First-principles data

crystal	space group	system	theory	remark	E_vac − E_CBM [eV]
In2Ga2Se3Te	-	neutral Se vacancy (site 2 of 3) in a sheet, 32-atom cell	HISS+SOC	doubtful	4.34
rubidium cadmium fluoride (Rb2CdF4)	I4/mmm, No. 139	(001) slab, 20.7 Å film	HSE	-	1.19
strontium phosphide (SrP2)	P2_1/c, No. 14	(001) slab, 8.9 Å film	r²SCAN	doubtful: the cells may differ in a second way, such as a distortion that only some of them made, so their differences needn't come from the stated change	2.95
Cl4 Cs2 F2 Mn1(100) surface	I4/mmm, No. 139	13.8 Å film	HSE	-	5.54
Al1 As4 B3(11-20) surface	R3m, No. 160	8.7 Å film	LDA	-	4.86
gallium aluminum arsenide (GaAl2As3)	Cmc2_1, No. 36	(010) slab, 10.4 Å film	HLE17	-	4.54
KNaZnO2	C2/c	(001) surface, 4.4 Å film	r²SCAN+rVV10	-	1.62
Cs2TlAs	P21/m	(010) surface, 9.9 Å film	HSE12s	-	1.64
barium scandium copper telluride (BaScCuTe3)	P2_1/m, No. 11	(010) slab, 8.5 Å film	AM05	-	3.20
Rb2K2BeAs2	R-3m	(11-20) surface, 8.5 Å film	HSE	-	2.24
Al1 As2 Ga3 Sb2(010) surface	Cm, No. 8	10.5 Å film	HSE	-	4.02
Al1 Ga3 P2 Sb2(11-20) surface	R3m, No. 160	10.2 Å film	r²SCAN	-	4.22
Bi2 Ga2 Sb2 Te9	-	2D slab	LDA	-	4.53
Mo2 S3 Se1	Pm, No. 6	2D slab, 3 layers	HSE06+D3	doubtful	4.85
BeZn2Se2Te	P3m1	(11-20) surface, 4.0 Å film	r²SCAN	-	2.85
wolframite-type scandium niobate(110) surface	P2/c, No. 13	3.7 Å film	LDA	-	4.11
beryllium zinc sulfide (BeZnS2)	Pmn2_1, No. 31	(110) slab, 9.7 Å film	rev-vdW-DF2+U	-	3.94
pyrite-type iron ditelluride(001) surface	Pa-3, No. 205	9.3 Å film	GGA-PBEsol	-	4.42
TaSiC2	Cm	(010) surface, 6.5 Å film	HSEsol	doubtful	3.81
rubidium scandium mercury bromide (RbScHgBr6)	P312, No. 149	(11-20) slab, 3.5 Å film	HSEsol	-	3.34
I2 Nb1 S1 Se1	P-1, No. 2	2D slab, 2 layers	rVV10	-	4.02
barium cadmium antimonide (Ba2CdSb2)	Cmc2_1, No. 36	(100) slab, 9.7 Å film	LDA	-	3.20
CsUAuSe3	Cmcm	(110) surface, 8.0 Å film	r²SCAN	-	3.88
Cs3Rb2I5	-	(100) film, about 8 Å thick ({211} on the underlying cubic axes)	r²SCAN	-	1.51